Simulation summary

- iridium dioxide (space group P42/mnm), He interstitial migration, at the highest saddle for diffusion along [001], He next to 4 O and 4 Ir: r2SCAN He Bader charge -0.05 e, Bader atomic volume of helium 4.2 Å3
- glassy SiO_x at x = 1.75 (Si40O70 structural model), one He atom, at one cell's bottleneck, in a ring of 7 Si and 6 O atoms, centred 2.45 Å from the nearest atom of the undisturbed glass, closest contact He to O 2.52 Å, at the transition state: r2SCAN+rVV10 (remark: the glass is a bond-switching model) q_Bader(He) -0.01 e, Δr_max of the host atoms 0.07 Å, glass-network distortion energy ΔE_dist 0.01 eV
- WC (space group P-6m2), He trapped at a vacancy of C, He next to 4 W and 1 C: r2SCAN He Bader charge -0.12 e, Bader atomic volume of helium 3.6 Å3
- IrAl (space group Pm-3m), He interstitial migration, at the highest saddle for diffusion in three dimensions, He next to 2 Al and 2 Ir: r2SCAN (remark: the real crystal is probably full of vacancies, unlike this ideal one) He Bader charge -0.20 e, Bader atomic volume of helium 3.6 Å3